Within r²SCAN, an atom of silicon replacing scandium at the coincidence interface joining the (111) face of Al3Sc to the (0001) face of titanium (areal solute density 1/0.87 nm⁻², commensurate 1:4 surface cells, θ = 0°, ε(Ti) = -1.6%, -1.6%) (remark: not checked against measurements; an idealized interface, with no sites tried inside the Ti; the conductor would break within itself first) is found to have a free-surface segregation energy from a substitutional site in bulk Al3Sc (negative if bound) (solute on the Ti fracture surface) of -1.16 eV.
the aqueous cleavage of the Si-H bond of Si(SiH3)2(OH)-H (a cluster model of silicon) by F⁻ (3 further explicit waters, etchant at 1 mol/L, associative path) was studied in ωB97M-V/SMD//B3LYP-D4 (remark: this method missed its lab check), where its gas-phase electronic contribution to the activation free energy at 25 °C equals -67.0 kJ mol⁻¹, its continuum solvation term of the activation Gibbs energy ΔG‡ at 25 °C equals 89.6 kJ mol⁻¹, its ΔZPE term of the free-energy barrier ΔG‡ at 25 °C equals -0.1 kJ mol⁻¹, its thermal enthalpy contribution to the Gibbs free energy of activation at 25 °C equals -5.5 kJ mol⁻¹ and its −TΔ‡S (25 °C) equals 66.9 kJ mol⁻¹.
Within HSE, Sb on Zr's site in monoclinic ZrO2 (P21/c) (charge 0, spin 1/2, about C1 symmetry, nucleus: O with 1 Sb at 2.01 Å and 2 Zr at 2.07 to 2.17 Å, 2.01 Å from the atom with the most spin) (remark: this charge is never the stable one) is found to have a PAW-sphere p spin population of the atom of 0.061 electrons.
Bi_Au at the (111) intrinsic stacking fault in Au (Fm-3m, #225) (referenced to the corresponding site in the bulk crystal) was studied in r2SCAN (VASP) (remark: not checked against measurements), where its relative energy of the site with local hexagonal stacking at a distance of 1.2 Å from the middle of the fault equals -0.123 eV, its site energy at 3.6 Å from the fault center (cubic stacking) equals -0.053 eV, its site energy at 6.0 Å from the fault center (cubic stacking) equals -0.012 eV and its site energy at 10.7 Å from the fault center (cubic stacking) equals 0.000 eV.